Calculated properties

compound, theory, remark, result
V(110) on HfO2(001) (tetragonal zirconia structure), r2SCAN+rVV10 with HSE06 band edges, -, Schottky barrier to the conduction band 1.59 eV
Cmcm ZrSi2(010) on Pnma CaMnO3(010), r2SCAN+rVV10 with HSE06 band edges, this method failed a lab check: a barrier's change between two metals on one substrate, Schottky barrier to the conduction band -0.354 eV; Schottky barrier to the valence band 2.26 eV
film of Al(110) (Fm-3m) on Mg3Sb2(10-11) (P-3m1), r2SCAN+rVV10 with HSE06 band edges, this method failed a lab check: a barrier's change between two metals on one substrate, Schottky barrier to the conduction band 0.0853 eV; Schottky barrier to the valence band 0.432 eV
"film of Ni3Sn4(100) (C2/m) on AlGaN2(100) (Pmc2_1) [wurtzite (11-20)], coincidence cell 3", r2SCAN+rVV10 with HSE06 band edges, this method failed a lab check: a barrier's change between two metals on one substrate, Schottky barrier to the conduction band 1.99 eV; Schottky barrier to the valence band 2.40 eV
PtSi in contact with SiGe(110), r2SCAN with HSE06 band edges, -, Schottky barrier to the conduction band 0.813 eV; Schottky barrier to the valence band 0.221 eV
"film of Ta5N6(0001) (P6_3/mcm) on SrSb2O6(11-20) (P-31m), coincidence cell 3", r2SCAN+rVV10 with HSE06 band edges, this method failed a lab check: a barrier's change between two metals on one substrate, Schottky barrier to the conduction band 1.97 eV; Schottky barrier to the valence band 2.88 eV
film of SrMg(110) (Pm-3m) on GdNbO4(110) (C2/c), r2SCAN+rVV10 with HSE06 band edges, this method failed a lab check: a barrier's change between two metals on one substrate; 4f levels left out, Schottky barrier to the conduction band 0.455 eV; Schottky barrier to the valence band 4.73 eV
film of Ti(0001) (P6_3/mmc) on LiCl(100) (Fm-3m), r2SCAN+rVV10 with HSE06 band edges, this method failed a lab check: a barrier's change between two metals on one substrate, Schottky barrier to the conduction band 2.13 eV; Schottky barrier to the valence band 5.76 eV